Computed values

PBEsol gives a (100)-oriented Ti3TaNi2Al6 surface (P2/m) (thickness t = 6.7 Å) a surface energy σ of 1.79 J m-2.
PET-OMat-S (machine-learned potential) predicts that a neutral B vacancy in w-BN (P63mc) (36-atom cell, B-rich) has a ΔE_f of 8.00 eV.
PBEsol predicts that Ge3SSeTe (P3m1) has an atomic volume of 21.9 Å3/atom.
PBEsol predicts that a neutral tellurium antisite on the cadmium site in CdSn2Te3 (P-3m1) (pure-element reservoirs, 24-atom supercell) (remark: doubtful) has a ΔE_f of 1.05 eV.
PBEsol gives La3Rh3SnSb2 (Amm2) a density of electronic states g(E) within roughly 0.4 eV on either side of the Fermi level of 0.370 states/eV per atom and a LaRhSn–LaRhSb mixing energy (P-62m endmembers as reference) of -22.48 meV atom⁻¹.
PBE+D3 predicts that the (11-20) surface of Mg3P2 (P-3m1) (12.4 Å film) has a CBM depth below vacuum of 3.32 eV.
PET-OMat-S (machine-learned potential) gives a neutral P vacancy (site 2 of 2) in In4P2AsSb (R3m) (32-atom cell, from the pure elements) a ΔE_f of 1.74 eV.
r2SCAN predicts that a (010)-oriented TaNbP2 surface (Cm) (thickness t = 6.6 Å) (remark: doubtful: it includes the strain energy of another functional's geometry) has a surface energy σ of 2.78 J m-2.
LDA predicts that mercury on the indium site (site 2 of 2) in In2Ga2AlSb5 (Cm) (1 out of 6) (remark: doubtful: it includes the strain energy of another functional's geometry) has a substitution energy E_sub of 0.72 eV.
r2SCAN predicts that gallium on the silicon site (site 3 of 5) in Sn2Si5Ge7 (Cm) (1 out of 15) has a calculated energy gap between occupied and unoccupied states of 0.000 eV.
GFN1-xTB (tight binding) predicts that GeSi3C4 (R3m) has an atomic volume of 11.5 Å3/atom.
PBE+D3(BJ) gives an ultrathin sheet of In2SeS (R3m) (4L) a calculated minimum vertical band gap of 0.757 eV.